Computed values

MACE-MPA-0 (machine-learned potential) run on intermetallic Cr2Ru [P-3m1] finished: shear modulus (Hill average) = 85.49 GPa, Young's modulus (Hill average) = 224.6 GPa, elastic constant C11 = 324.4 GPa, elastic constant C12 = 147.6 GPa, elastic constant C13 = 122.6 GPa, elastic constant C33 = 372.0 GPa